First-principles data

According to hybrid DFT (HSE06), a Ga vacancy with added H near the interface of Al2SiO5 on GaN(0001) (3.5 Å inside GaN from interface 1, Al2SiO5/GaN on the (0001) Ga face) (remark: one site in one model; the defect moves or rebonds away from this site; includes a wider rearrangement of the stack; an unsure charge correction; not checked against measurements) has an Eb,H (positive if bound) w.r.t. interstitial H 5.1 Å into GaN at EF = EV(GaN) of 0.92 eV and a dissociation energy to interstitial H 5.1 Å inside the GaN, Fermi level at the middle of the GaN band gap of 2.63 eV.